Simulation summary

LDA predicts that AlBN2 (space group No. 156) (-1.5% (0001) biaxial strain) has a calculated band gap Eg of 3.3 eV. r2SCAN gives HfTa4W2C7 (space group No. 160) (+0.75% (0001) biaxial strain) a strain perpendicular to the (0001) plane of -0.621 %.